With r²SCAN, we obtain for Al5NiMg (space group P4/mmm) an average volume per atom of 16.2 A^3/atom.
Calculations on Ni4Ca5NaO12 (space group C2) with r²SCAN+U yield an average volume per atom of 11.1 A^3/atom.